r2SCAN meta-GGA gives the (10-10) surface plane of trigonal Fe4NbTi in P-3m1 (12.1 Å slab) (remark: doubtful) a magnetization M of 1.19 μB per atom. r2SCAN meta-GGA predicts that a neutral vacant Cd site (site 1 of 2) in rhombohedral Hg2Cd4SSe5 in R3 (supercell of 24 atoms) has a mean radial displacement of the defect's first coordination shell (positive outward) of -0.130 Å and a maximum atomic displacement in the host lattice of 0.279 Å. HSE06 hybrid DFT gives the (100) surface plane of monoclinic Al3Cu8 in C2/m (4.0 Å slab) an E_vac − EF of 4.37 eV. DFT (PBEsol) gives a neutral In vacancy (next to 9 In) in CoIn8 in P31m (27-atom cell, In-rich) a defect formation enthalpy ΔHf of 0.92 eV.